According to ωB97X-D3(BJ), gaseous InCl3(PH3)⁻ (doublet, in loosely held pieces, anion of: trichloro(phosphine)indium) has an In-Cl distance (min.) of 2.425 Å and a d(In–P) of 4.327 Å. At the GGA-PBEsol level, ruthenium on a lattice site in face-centered cubic aluminium (remark: this method missed its lab check) shows a relaxation volume of -10.2 Å^3, a biaxial strain coefficient of the formation energy, (111) plane, tensile strain positive of 58 meV/% and a strain derivative of the defect formation energy under uniaxial tension along [100] of 16 meV/%. At the GGA-PBEsol level, vacancy-compensated Mn-doped Pca2₁ ZrO2, Mn on 9.38% of cation sites and vacancies on 4.69% of O sites (cell and ions relaxed to zero stress, single Zr29Mn3O61 SQS cell, single-domain state, 1 along the long axis, 3 along P measured from the fluorite phase) (remark: not checked against measurements; a more distorted form of the stress-free polar phase is lower) shows an elastic stiffness constant C11 of 295 GPa, an elastic stiffness constant C22 of 343 GPa, an elastic stiffness constant C33 of 334 GPa, an elastic stiffness constant C23 of 120 GPa, an elastic stiffness constant C13 of 96 GPa and an elastic stiffness constant C12 of 124 GPa. At the GGA-PBEsol level, ZrO2:Ge (Pca2₁, Ge on 6.25% of cation sites) (stress-free, Zr30Ge2O64 SQS supercell, one configuration) shows a mean static relative permittivity at constant strain of 28.0, a static dielectric tensor component ε11 at fixed strain, with 1 along the long axis a of 21.8, a b-axis static k value at fixed strain of 30.9 and an ε33^S (static, polar axis c) of 31.2. At the r²SCAN ΔSCF level, an In atom (with a share of the trapped electrons; neighbours O at 2.13, 2.25, 2.28 and 2.32 Å; nearest metal Zn at 2.62 Å; 4.24 Å from the defect) at interstitial H (charge -1; as a hydroxyl; nearest metals Zn at 2.5 Å, Zn at 2.5 Å, Zn at 2.6 Å, Zn at 2.6 Å and In at 2.7 Å) in amorphous indium-zinc oxide (1:2 In:Zn) (remark: not checked against measurements; a learned potential made the glass; it may ionize in a larger cell; metals trap two of the electrons, and in HSE06 such forms are almost never as stable as charge +1; without the cell's charged background, about 0.2 eV higher per unit of positive charge) shows an In 3d binding energy relative to the average for indium in the defect-free film of -0.38 eV. At the r²SCAN level, F trapped at a vacancy of Ir in IrO2 (P42/mnm) (F next to 2 Ir and 1 O, host O displaced off the lattice sites, including the vacancy's formation, F taken from HF with release of H2, removed Ir referred to the pure element) (remark: not checked against measurements) shows a solution energy without ZPE correction of 7.22 eV and a ZPE-corrected solution energy of 7.17 eV. According to GGA-PBEsol, lithium metatantalate (LiTaO3) (R3c) (LiNbO3 prototype, fully relaxed shear in the (01-12)[0-111] slip system) has a Cauchy shear stress τ under 1.4% shear deformation of 1.15 GPa, a Cauchy shear stress τ under 3.5% shear deformation of 2.90 GPa, a Cauchy shear stress τ under 7% shear deformation of 5.90 GPa, a Cauchy shear stress τ under 10.5% shear deformation of 8.87 GPa, a Cauchy shear stress τ under 14% shear deformation of 11.6 GPa and a Cauchy shear stress τ under 17.5% shear deformation of 13.3 GPa. According to r²SCAN, strontium titanium trioxide (SrTiO3) (Pm-3m) (cubic perovskite structure, in tension along [110], other stresses relaxed) (remark: in r2SCAN the structure is unstable, or nearly so, even before it's strained; run without spin, though a magnetic state lies lower at the highest stress) has a tensile Cauchy stress σ at a strain of 30% of 52.8 GPa, a tensile Cauchy stress σ at a strain of 32.5% of 54.4 GPa, a tensile Cauchy stress σ at a strain of 35% of 55.7 GPa, a tensile Cauchy stress σ at a strain of 37.5% of 56.6 GPa, a tensile Cauchy stress σ at a strain of 40% of 56.9 GPa and a tensile Cauchy stress σ at a strain of 42.5% of 56.7 GPa. At the r²SCAN level, LiRhIn2 (Fm-3m) (r2SCAN structure) shows a Fermi velocity averaged over the Fermi surface of 9.87 ×10⁵ m/s. At the HSE06 ΔSCF on r²SCAN geometries level, the O atom (of those within 4 Å) whose 1s level changes most at interstitial H (charge -1) in amorphous InGaZnO_x (In/Ga/Zn molar ratio 2/1/2) (remark: not checked against measurements; a learned potential made the glass; some sites aren't minima in HSE06; some sites include a lasting rearrangement of the glass; most sites probably have a lower form) shows a 1σ of the O 1s CLS (N = 16 sites) of 0.34 eV. According to r²SCAN+rVV10 on rev-vdW-DF2 geometries, an ordered monolayer of the phosphonic acid C8H19O3P (R-PO(OH)2 → RPO3H* + ½ H2, R = octyl) on clean Cu(111) (molecules packed at 4.55 per nm², 1 to a cell) (remark: this kind of calculation missed its lab check; such changes were mostly too negative) has a WF shift vs. uncoated substrate of -1.20 eV. At the optB88-vdW//rev-vdW-DF2 level, Al(C2H5)Cp adsorbed on Al/Sc-terminated Al3Sc(111) (remark: the same calculation in rev-vdW-DF2 missed its lab check; some starts fell apart, so it may be short-lived) shows an energy of formation from Al(s), CH4(g) and H2(g) of 5.83 eV. At the ωB97X-D3(BJ) level, the gas-phase reaction MoOCl4 + Si(OH)(OSiH3)3 → Mo(OSi(OSiH3)3)(OH)Cl4 (second reactant: a molecular model of a lone silanol; surface modeled: silica) shows a ΔSr(T = 298 K, P = 1 bar) of -210.3 J/(mol K) and a vibrational zero-point term in ΔrH of 5.8 kJ/mol. At the r²SCAN+rVV10 level, vacancy-compensated In-doped Pca2₁ Hf0.5Zr0.5O2, In on 12.5% of cation sites and vacancies on 3.12% of O sites (unstressed, one Hf14Zr14In4O62 SQS, +P to −P along the lowest unconstrained path located, 32 f.u. switched) (remark: not checked against measurements) shows a ferroelectric switching barrier of 24.9 meV per formula unit. At the TASK on r²SCAN geometries level, the intrinsic stacking fault on (111) in gallium monoarsenide (GaAs) (F-43m) (3% tensile strain normal to the plane, including the work done against the constant normal stress, periodic repeat of 47 Å) (remark: not checked against measurements; a shift away from the gap comes only from the repetition) shows a calculated BGN of 0.009 eV, a valence band maximum relative to that of the perfect crystal of 0.016 eV and a CBM shift relative to the perfect crystal of 0.007 eV. According to HSE, an iron-for-gallium substitution next to a gallium vacancy defect in α-gallium mononitride (charge -2, spin 3, about C1 symmetry, nucleus: Fe with 4 N at 1.84 to 2.00 Å, part of the defect and with the most spin) has an atomic spin population (Voronoi partitioning) of 4.073 electrons, a site-projected net spin of s character (PAW sphere) of 0.020 electrons, an atomic p spin population ρp (PAW sphere) of 0.085 electrons and a d-orbital spin population in the atom's PAW sphere of 3.879 electrons.